Computed values

Crystal & System & Theory & Remark & Bader charge of the reacting C atom at the transition state [e] & Bader charge of the reacting H atom at the transition state [e] \\
\hline
bare (0001) face of ruthenium & reaction Hf(OiPr)4 → C12H27HfO4* + H* (by C-H scission; Hf(OiPr)4 = tetraisopropoxohafnium) at a full inhibitor layer of butanethiol (bound by BuSH → C4H9S* + ½ H2; 5.7 per nm²), less one molecule per cell,, 1.57 nm² supercell & r2SCAN+rVV10 & an unconfirmed saddle & -0.16 & -0.06 \\